Calculated properties

crystalline Mn(CO)5Br, molecular crystal, space group Pnma, Z = 4; rev-vdW-DF2 (remark: this method missed its lab check on differences between like compounds; probably too high, as the crystal has no thermal expansion or disorder); molar entropy of sublimation at T = 298 K and p = 1 bar: 200 J/(mol K)
phase change In2I6 (solid) → In2I6 (gas), hypothetical molecular crystal built by substitution into the Ga analogue's structure, P21/c, 2 f.u. per primitive cell; rev-vdW-DF2 (remark: this method missed its lab check on differences between like compounds; probably too high, as the crystal has no thermal expansion or disorder; the real compound may be bridged, and far less volatile); molar entropy of sublimation at T = 298 K and p = 1 bar: 220 J/(mol K)
crystalline Sc(acac)3, molecular crystal, space group Pbca, 8 formula units per primitive cell, hypothetical packing copied from the V analogue; rev-vdW-DF2 (remark: this method missed its lab check on differences between like compounds; probably too high, as the crystal has no thermal expansion or disorder; a very soft mode may overstate the entropy and pressure); molar entropy of sublimation at T = 298 K and p = 1 bar: 290 J/(mol K)
solid GeCl4, molecular crystal, space group P21/c, 4 formula units per primitive cell; rev-vdW-DF2 (remark: this method missed its lab check on differences between like compounds; probably too high, as the crystal has no thermal expansion or disorder); molar entropy of sublimation at T = 298 K and p = 1 bar: 151 J/(mol K)
crystalline SbCl5, molecular crystal, space group C2221; rev-vdW-DF2 (remark: this method missed its lab check on differences between like compounds; probably too high, as the crystal has no thermal expansion or disorder); molar entropy of sublimation at T = 298 K and p = 1 bar: 147 J/(mol K)
the sublimation Ga2(NEt2)2(tBu)2Cl2(s) → Ga2(NEt2)2(tBu)2Cl2(g), molecular crystal, space group P-1, 1 formula unit per primitive cell; rev-vdW-DF2 (remark: this method missed its lab check on differences between like compounds; probably too high, as the crystal has no thermal expansion or disorder; a very soft mode may overstate the entropy and pressure); molar entropy of sublimation at T = 298 K and p = 1 bar: 238 J/(mol K)
release of one mole of AlI3 gas from 1/2 mol of crystalline Al2I6, P21/c phase, molecular solid, 2 formula units in each primitive cell; rev-vdW-DF2 (remark: this method missed its lab check on differences between like compounds; probably too high, as the crystal has no thermal expansion or disorder; a very soft mode may overstate the entropy and pressure); molar entropy of sublimation at T = 298 K and p = 1 bar: 179 J/(mol K)
release of one mole of NbCl5 gas from 1/2 mol of crystalline Nb2Cl10, P21/c phase, molecular solid, 2 formula units in each primitive cell; rev-vdW-DF2 (remark: this method missed its lab check on differences between like compounds; probably too high, as the crystal has no thermal expansion or disorder); molar entropy of sublimation at T = 298 K and p = 1 bar: 185 J/(mol K)
solid Ru(C5H3BrI)(C5H5) (C5H3BrI has SMILES Brc1c[cH-]cc1I), molecular crystal, space group P212121, 4 formula units per primitive cell, hypothetical packing copied from the Fe analogue; rev-vdW-DF2 (remark: this method missed its lab check on differences between like compounds; probably too high, as the crystal has no thermal expansion or disorder); molar entropy of sublimation at T = 298 K and p = 1 bar: 214 J/(mol K)
release of one mole of IrF5 gas from 1/4 mol of crystalline Ir4F20, hypothetical molecular crystal built by substitution into the Rh analogue's structure, P21/c, 2 f.u. per primitive cell; rev-vdW-DF2 (remark: this method missed its lab check on differences between like compounds; probably too high, as the crystal has no thermal expansion or disorder; the crystal's vibrations may need more k-points); molar entropy of sublimation at T = 298 K and p = 1 bar: 212 J/(mol K)